Calculated properties

Within HSE06, cubic HfV2 (space group Fd-3m) (on the lattice of TaV2) is found to have a lowest ω_opt(Γ) (< 0 if imaginary) of -99.53 cm^-1.

HfNF (space group No. 166) was studied in BLYP, where its mean atomic volume equals 12.2 A^3/atom.